DFT results

| Compound | Space group | Case | Functional | Remark | Result |
|---|---|---|---|---|---|
| Rh-Cu compound RhCu2 | P-3m1 | (0001) surface, thickness t = 12.5 Å | OFR2 | - | electronic DOS in a window of about ±0.2 eV centered on the Fermi energy 0.915 states/eV per atom |
| sodium lutetium oxide NaLuO2 | R-3m | (11-20) surface, thickness t = 9.9 Å | r2SCAN+D3(BJ) | - | electron affinity χ 1.5 eV |
| cesium iron fluoride CsFeF4 | Pbcm | - | r2SCAN meta-GGA | not the ground state; doubtful | calculated width of the largest electronic gap close to E_F 1.304 eV; calculated electronic gap between occupied and empty levels 1.304 eV |
| TaTiSi2 | - | (11-20) film, about 7 Å thick ({110} on the underlying cubic axes), with Ge for the outermost Si | r2SCAN+rVV10 | - | magnetic moment per atom 0.1 μB/atom |
| CdZn4S2Te3 | R3m | - | DFT (PBEsol) | - | average electron effective mass 0.10 mₑ |
| manganese aluminum germanide MnAl2Ge | - | (001) slab, slab thickness of about 8 Å, surface indexed in the ordered cell | DFT-LDA | - | electronic DOS in a window of about ±0.2 eV centered on the Fermi energy 0.490 states/eV per atom; maximum local spin moment 0.000 μB |
| Li-Ba-Bi compound LiBaBi | P63/mmc | - | PBEsol+D3(BJ) | doubtful: it includes the strain energy of another functional's geometry | heat of formation -0.9 eV per atom |
| barium titanium lead oxide Ba2TiPbO6 | Fm-3m | F dopant on an O site, 1 in every 18 substituted | r2SCAN meta-GGA | - | length of lattice vector a 8.345 Å; average distance from the dopant site to its 2 nearest neighbors 2.255 Å; ΔV_atom/V_atom 2.467 % |
| Ti-Rh-Co compound Ti4RhCo | P4/mmm | neutral Rh-site vacancy, 24-atom supercell, elemental reference states | optPBE-vdW | doubtful | energy of formation 2.7 eV |
| Pd-Al compound Pd8Al | I4/mmm | - | vdW-DF | - | electronic DOS in a window of about ±0.2 eV centered on the Fermi energy 1.062 states/eV per atom |
| niobium germanide Nb10Ge7 | P-31m | neutral Nb-site vacancy (site 3 of 3), 34-atom supercell | r2SCAN meta-GGA | - | maximum host-atom displacement Δr_max 0.359 Å |
| Hf-Co-Zn compound Hf2Co2Zn | Immm | (010) surface, thickness t = 10.3 Å | mBEEF | - | work function Φ 4.0 eV |
| W-Ru-Al compound WRu4Al3 | I4/mmm | (100) surface, thickness t = 4.2 Å | PBEsol+DMFT | - | largest long-lived d-shell local moment in the paramagnetic state 0.260 μB; highest instantaneous on-site magnetic moment of the d electrons 1.503 μB; QP mass enhancement 1.233 |
| rubidium silver zinc selenide RbAgZnSe2 | C2/m | Cd dopant on an Ag site, 1 in every 6 substituted | PET-OMat-S (machine-learned potential) | - | substitution energy 0.3 eV |
| ScCu2AlGa2 | Cccm | - | r2SCAN+SOC | - | heat of formation -0.4 eV per atom |
| Pb4F7I | Cmcm | neutral antisite I on the Pb sublattice (8-fold site), 24-atom supercell | mBEEF | doubtful: the cell's symmetry or starting geometry may have kept it from a lower structure | calculated width of the largest electronic gap close to E_F 2.386 eV; calculated electronic gap between occupied and empty levels 0.696 eV |